Simulation summary

loss of one H atom from adsorbed Si2H6 to the Mo(110) surface, leaving SiH3SiH2* and H*, at a fluorine precoverage of 7.1 atoms per nm², supercell area of 1.12 nm² by optB88-vdW//rev-vdW-DF2 (remark: the same calculation in rev-vdW-DF2 missed its lab check on clean surfaces' barriers; the layer rearranges into a higher form than its reference, and a lower one may exist; an adsorbate has partly split; the barrier may be far too high, as the path may not begin at the reactant's lowest pose) => reverse activation barrier from the separately adsorbed products 1.42 eV